First-principles data

Formula; Symmetry; Case; Theory; Remark; Surface energy [J/m2]
monoclinic ZrTiN(001) surface; C2/m; 4.9 Å film; vdW-DF-C09; doubtful: it includes the strain energy of another functional's geometry; 2.27
V7Co6; R-3m; (10-11) surface, 8.0 Å film; PBEsol; -; 3.34
orthorhombic NaO3 (sodium ozonide); Imm2; (010) surface plane, 16.2 Å film; vdW-DF; doubtful: it includes the strain energy of another functional's geometry; 0.69
tetragonal TiPd2(001) surface; I4/mmm; 12.9 Å film; LDA; doubtful: it includes the strain energy of another functional's geometry; 2.13
monoclinic CuAlSeTe(010) surface; Cc; 16.3 Å film; r2SCAN+rVV10; doubtful: it includes the strain energy of another functional's geometry; 0.54
monoclinic ordered AlP0.8As0.2(010) surface; Cm; 3.9 Å film; PBEsol; -; 0.78
AuO; I41/a; (110) surface, 12.0 Å film; r2SCAN+SOC; doubtful: it includes the strain energy of another functional's geometry; 0.75
Y2InP; R-3m; (11-20) surface, 5.8 Å film; PBEsol; -; 1.27
2H-BaNiO3; P63/mmc; (11-20) surface, 5.6 Å film; MACE-MPA-0+D3(BJ) (machine-learned potential); -; 1.20
Sc3Ru2Co; Cmmm; (010) surface, 6.6 Å film; r2SCAN; -; 2.20
tetragonal Y3Pd2(100) surface; P4/mbm; 3.8 Å film; r2SCAN; -; 1.28
hexagonal Hf2TiAl3(10-10) surface; P63/mmc; 9.2 Å film; PBEsol; -; 1.80
tetragonal Ca5Zn4Ga(101) surface; P4/mmm; 10.6 Å film; vdW-DF; doubtful: it includes the strain energy of another functional's geometry; 1.01
tetragonal LaNiRuGe2(100) surface; I-4m2; 12.2 Å film; LDA; doubtful: it includes the strain energy of another functional's geometry; 1.61
cubic MoCr(110) surface; Pm-3m; 12.7 Å film; vdW-DF-cx; doubtful: it includes the strain energy of another functional's geometry; 3.41
monoclinic BiIn3S6(010) surface; P21/m; 5.8 Å film; HISS+SOC; doubtful: it includes the strain energy of another functional's geometry; 0.61
hexagonal CaCu2Al(10-10) surface; P63/mmc; 3.6 Å film; r2SCAN+D3(BJ)-ATM; -; 1.60
ZnAs2; P43212; (001) surface, 14.5 Å film; PET-OMAD-S (machine-learned potential); -; 0.41
tetragonal MnCo3(100) surface; I4/mmm; 8.6 Å film; HSEsol; doubtful: it includes the strain energy of another functional's geometry; 1.73
orthorhombic TaPt2Pd(100) surface; Pmmn; 13.6 Å film; r2SCAN; -; 2.00
cubic MgScNiCu(110) surface; F-43m; 6.6 Å film; BLYP; doubtful: it includes the strain energy of another functional's geometry; 0.86
Rb2PdO2; Immm; (010) surface, 6.1 Å film; SevenNet-0 (machine-learned potential); -; 0.32
tetragonal NbNiSi2(100) surface; P4/nmm; 8.9 Å film; WC; doubtful: it includes the strain energy of another functional's geometry; 2.50
tetragonal ReGa3(100) surface; P42/mnm; 16.2 Å film; BEEF-vdW; doubtful: it includes the strain energy of another functional's geometry; 1.54